Computed values

hexagonal ScKPo2 (P6_3/mmc, no. 194) was studied in HSE06, where its atomic volume equals 35.2 A^3/atom.
Within PBEsol, tetragonal V2YLaO8 (I-4m2, no. 119) (under 9 GPa) is found to have a lowest zone-centre optic mode frequency (negative when imaginary) of -71.69 cm⁻¹, an orientationally averaged electronic relative permittivity ε_r,∞ of 4.433, a polarization-averaged long-wavelength refractive index of 2.105 and a birefringence Δn (n_e − n_o) of 0.200.
cubic Li3Sb (Fm-3m, no. 225) (+3.6% shear, axes [110] and [001]) was studied in LDA, where its calculated bandgap equals 0.64 eV. Measurements on unstrained Li3Sb (β, Fm-3m) find a band gap of 1.25 eV.
orthorhombic Pt3Na2Se4 (Fmmm, no. 69) was studied in HSE06, where its calculated bandgap equals 1.20 eV.
Within TM, CsCl-type RuV (ε_biax = +1.5% in the (110) plane) is found to have a density of states N(E) averaged over approximately E_F ± 0.2 eV of 1.653 states/eV per atom, an average v_F of 2.909 10⁵ m/s, a strain energy per atom of 9.002 meV per atom and an average in-plane normal stress (+ tensile, − compressive) of 5.605 GPa.
tetragonal Al3NiRh2 (P4/mmm, no. 123) was studied in HSE06, where its atomic volume equals 12.7 A^3/atom.
Within MS0, fluorite ThO2 (uniaxially strained by -1.5% along [111]) is found to have a strain energy per atom of 2.241 meV per atom and an applied uniaxial stress (σ > 0 for tension) of -3.170 GPa.
Within HSE06, AgCuF6 (P312) is found to have an elastic stiffness c33 of 136.2 GPa, an elastic stiffness c44 of 65.19 GPa, a max. atomic spin moment m_s of 1.250 μ_B, a Poisson's ratio (Voigt–Reuss–Hill average) of 0.267, a polycrystalline longitudinal sound velocity of 5.106 km/s and a shear sound speed (polycrystalline) of 2.877 km/s.